Calculated properties

- SrAc2O4 (I-42d): r²SCAN modulus of elasticity in shear 31 GPa, tensile modulus 85 GPa
- MgPt2Ru2IrO12 (Cmmm): r²SCAN modulus of elasticity in shear 94 GPa, tensile modulus 250 GPa
- Mg3MoO6 (R-3): r²SCAN modulus of elasticity in shear 72 GPa, tensile modulus 185 GPa
- MgIn2Sb2Te (Cmc2_1): r²SCAN+rVV10 modulus of elasticity in shear 17 GPa, tensile modulus 46 GPa
- CoPd4B (I4/m): r²SCAN modulus of elasticity in shear 31 GPa, tensile modulus 88 GPa
- RbScF4 (Cmc2_1): r²SCAN modulus of elasticity in shear 18 GPa, tensile modulus 45 GPa
- Sc2Ga4O9 (C2/m): r²SCAN modulus of elasticity in shear 70 GPa, tensile modulus 185 GPa
- LuRh2 Laves phase: r²SCAN modulus of elasticity in shear 74 GPa, tensile modulus 196 GPa
- ScZr2N (R3m): r²SCAN modulus of elasticity in shear 64 GPa, tensile modulus 163 GPa
- LiTi2B6 (C2/m): PBEsol modulus of elasticity in shear 186 GPa, tensile modulus 426 GPa
- MgZn3S4 (P-43m): r²SCAN+rVV10 modulus of elasticity in shear 30 GPa, tensile modulus 79 GPa
- Fe2Ni3Al (C2/m): r²SCAN modulus of elasticity in shear 72 GPa, tensile modulus 190 GPa